Simulation summary

We ran r2SCAN+rVV10 with HSE06 band edges on Vac_S in Sn2PaK3S6 (C2/m, #12) (4i site at (0.26, 0, 0.71)) (remark: further charges may be stable) and found that its (+2/+1) defect level above the top of the valence band is 0.79 eV and its (+2/+1) defect level below the bottom of the conduction band is 1.27 eV.